First-principles data

Task: estimate the DD-PBE0 on HSE06 geometries result for a strontium–hydrogen defect pair (Sr(Hf)–H(i)) in ordered Hf0.5Zr0.5O2 [Pc] (ferroelectric orthorhombic phase with alternating (001) planes of Hf and Zr, q = 0, S = 1/2, near-C1 symmetry) (remark: this charge is never the stable one).
Answer: N↑ − N↓ summed over all H atoms 0.00 electrons, N↑ − N↓ summed over all Hf atoms -0.02 electrons, N↑ − N↓ summed over all O atoms 1.00 electrons, N↑ − N↓ summed over all Sr atoms 0.02 electrons and N↑ − N↓ summed over all Zr atoms -0.01 electrons